Bi1 K1 O3 (space group R-3c, #167) by PBE => density 6.393 g/cm³, mean distance to the nearest neighbour 2.261 Å, lattice constant a 6.049 Å, lattice constant c 14.56 Å, mean distance from K to its 3 nearest neighbours 2.704 Å
In1 Li1 Na3 O6 V1 (space group P1, #1) by PBEsol => density 3.222 g/cm³, mean distance to the nearest neighbour 1.919 Å, lattice constant a 5.089 Å, lattice constant b 6.216 Å, lattice constant c 6.229 Å, mean distance from Li to its 4 nearest neighbours 2.149 Å